Calculated properties

* cubic aluminium nitride in F-43m, #216, Al-site Cd (CdAl), 1/27 substitution: PBE+D3 (remark: doubtful: a missing or small moment may come from starting with too little spin, or none) net spin magnetic moment per cell 0.000 Bohr magnetons, maximum local spin moment 0.000 Bohr magnetons
* rutile titanium(IV) oxide, O-site N (NO), 1/16 substitution: DFT-PBE net spin magnetic moment per cell 0.999 Bohr magnetons
* monoclinic ordered Ge0.5Si0.5O2 in P21, #4, neutral Si vacancy (VSi), 24-atom supercell: DFT-PBEsol net spin magnetic moment per cell 4 Bohr magnetons, maximum local spin moment 0.595 Bohr magnetons
* rhombohedral caesium manganese chloride in R3m, #160, neutral Cl vacancy (VCl) (site 1 of 3), 30-atom supercell: DFT-PBEsol net spin magnetic moment per cell 9 Bohr magnetons, maximum local spin moment 4.329 Bohr magnetons
* monoclinic ordered Si1.5Ge1.5N4 in Pm, #6, Ge-site Al (AlGe) (site 3 of 3), dopant: Al, 16.7%: DFT-PBEsol (remark: doubtful) net spin magnetic moment per cell 0.050 Bohr magnetons, maximum local spin moment 0.100 Bohr magnetons
* rhombohedral Ti2FeMnO6 in R3, #146, Ti-site vanadium (site 2 of 2), 1/8 substitution: DFT-PBEsol (remark: not the ground state; doubtful) net spin magnetic moment per cell 35 Bohr magnetons, maximum local spin moment 3.790 Bohr magnetons
* Ge4S7Se in P3m1, P substituting for S (site 2 of 7), 3.57% P: DFT (LDA) (remark: doubtful) net spin magnetic moment per cell 0.038 Bohr magnetons, maximum local spin moment 0.010 Bohr magnetons
* monoclinic ordered Si0.5Ge2.5N4 in Pm, #6, neutral Ge vacancy (VGe) (site 1 of 5), 28-atom supercell: DFT (r2SCAN) net spin magnetic moment per cell 4 Bohr magnetons
* monoclinic NiMg3F8 in P2/m, #10, F-site O (OF) (site 2 of 4), dopant: O, 12.5%: WC net spin magnetic moment per cell 3 Bohr magnetons, maximum local spin moment 1.780 Bohr magnetons
* monoclinic hafnium(IV) silicate in P21, #4, Si-site B (BSi) (site 1 of 2), 1/4 substitution: DFT-PBEsol net spin magnetic moment per cell 1 Bohr magnetons, maximum local spin moment 0.283 Bohr magnetons
* Rb3Cr2Cl9 in P63/mmc, Br substituting for Cl (4-fold site), 1 in 18: DFT-PBEsol net spin magnetic moment per cell 12 Bohr magnetons, maximum local spin moment 2.551 Bohr magnetons
* cotunnite-type calcium dihydride, neutral H vacancy (VH) (11-fold site), 48-atom supercell: DFT (LDA) net spin magnetic moment per cell 1 Bohr magnetons, maximum local spin moment 0.048 Bohr magnetons
* 2H-moly disulfide, S-site Bi (BiS), 1/16 substitution: PBE+D3(BJ) net spin magnetic moment per cell 0.958 Bohr magnetons, maximum local spin moment 0.149 Bohr magnetons
* orthorhombic dilithium chromate in Cmcm, #63, Cr-site vanadium, dopant: V, 12.5%: DFT-PBEsol net spin magnetic moment per cell 0.997 Bohr magnetons, maximum local spin moment 0.180 Bohr magnetons
* trigonal AlGa3In2As6 in P3m1, #156, Al-site Hg (HgAl), 1/4 substitution: DFT (r2SCAN) (remark: doubtful: the moment doesn't fit the electron count, so bands are partly filled on this k-mesh) net spin magnetic moment per cell 0.556 Bohr magnetons, maximum local spin moment 0.049 Bohr magnetons
* monoclinic AlIn6P3Sb4 in Cm, #8, In-site Ti (TiIn) (site 4 of 6), 1/18 substitution: DFT (LDA) (remark: doubtful: the moment doesn't fit the electron count, so bands are partly filled on this k-mesh) net spin magnetic moment per cell 0.896 Bohr magnetons, maximum local spin moment 0.612 Bohr magnetons
* rhombohedral Cd2GeSiO6 in R3, #146, neutral Cd antisite on the Ge site (CdGe), 40-atom supercell: r2SCAN+rVV10 net spin magnetic moment per cell 2 Bohr magnetons, maximum local spin moment 0.224 Bohr magnetons
* hexagonal AlGaIn2O6 in P-6m2, #187, neutral In vacancy (VIn), 30-atom supercell: DFT-PBEsol net spin magnetic moment per cell 3 Bohr magnetons, maximum local spin moment 0.295 Bohr magnetons
* monoclinic Al4GeO8 in C2/m, #12, neutral Al vacancy (VAl) (4-fold site), 26-atom supercell: DFT (r2SCAN) net spin magnetic moment per cell 3 Bohr magnetons, maximum local spin moment 0.680 Bohr magnetons
* rhombohedral manganous oxide in R-3m, #166, neutral Mn vacancy (VMn), 28-atom supercell: DFT (r2SCAN) net spin magnetic moment per cell 3 Bohr magnetons, maximum local spin moment 4.443 Bohr magnetons
* LaYAl2O6 in R32, Cd substituting for Al, 1 in 8: r2SCAN+rVV10 net spin magnetic moment per cell 1 Bohr magnetons
* orthorhombic boron nitride in Fmm2, #42, neutral H interstitial (H(i)), biaxially strained by +0.75% in the (010) plane, cell of 24 atoms: MS2 (remark: doubtful: the moment doesn't fit the electron count, so bands are partly filled on this k-mesh) net spin magnetic moment per cell 0.642 Bohr magnetons, maximum local spin moment 0.022 Bohr magnetons
* monoclinic ZrHfS3Se in Pm, #6, neutral S vacancy (VS) (site 3 of 3), 24-atom supercell: PBE+D3(BJ) (remark: doubtful: the moment doesn't fit the electron count, so bands are partly filled on this k-mesh) net spin magnetic moment per cell 0.739 Bohr magnetons, maximum local spin moment 0.117 Bohr magnetons
* hafnium(IV) selenide, neutral Se vacancy (VSe) in a sheet, +1% in-plane biaxial strain, 36-atom supercell: DFT-PBE (remark: doubtful) net spin magnetic moment per cell 0.004 Bohr magnetons
* Li3Sb in Fm-3m, neutral Li vacancy (next to 8 Li), 32-atom cell: DFT (LDA) (remark: doubtful) net spin magnetic moment per cell 0.001 Bohr magnetons, maximum local spin moment 0.000 Bohr magnetons
* trigonal Zn2Hg3MgO6 in P3m1, #156, Zn-site Mn (MnZn) (site 2 of 2), 1/6 substitution: r2SCAN+rVV10 (remark: doubtful: the moment doesn't fit the electron count, so bands are partly filled on this k-mesh) net spin magnetic moment per cell 4 Bohr magnetons, maximum local spin moment 3.042 Bohr magnetons
* half-Heusler niobium iron antimonide, neutral Cu interstitial (Cu(i)), 24-atom supercell: RPBE+U (remark: doubtful: the moment doesn't fit the electron count, so bands are partly filled on this k-mesh) net spin magnetic moment per cell 5.444 Bohr magnetons, maximum local spin moment 1.905 Bohr magnetons
* monoclinic Mo2W2S7Se in Cm, #8, S-site Sb (SbS) (site 4 of 7), 1/14 substitution: DFT (r2SCAN) (remark: doubtful: the moment doesn't fit the electron count, so bands are partly filled on this k-mesh) net spin magnetic moment per cell 0.793 Bohr magnetons, maximum local spin moment 0.101 Bohr magnetons
* CuAu-ordered Al0.5Ga0.5N, N-site Ge (GeN), 1/16 substitution: DFT-PBE net spin magnetic moment per cell 1 Bohr magnetons, maximum local spin moment 0.284 Bohr magnetons
* monoclinic SnSi2O6 in C2, #5, neutral Sn vacancy (VSn), 36-atom supercell: DFT-PBE net spin magnetic moment per cell 4.001 Bohr magnetons, maximum local spin moment 0.672 Bohr magnetons
* w-indium mononitride, neutral In vacancy (VIn), 36-atom supercell: r2SCAN+D3(BJ)-ATM net spin magnetic moment per cell 3.053 Bohr magnetons, maximum local spin moment 0.637 Bohr magnetons
* trigonal Mo2W2Se7Te in P3m1, #156, neutral Mo vacancy (VMo) (next to 6 Se), 36-atom supercell: DFT (LDA) (remark: doubtful: the moment doesn't fit the electron count, so bands are partly filled on this k-mesh) net spin magnetic moment per cell 0.599 Bohr magnetons, maximum local spin moment 0.070 Bohr magnetons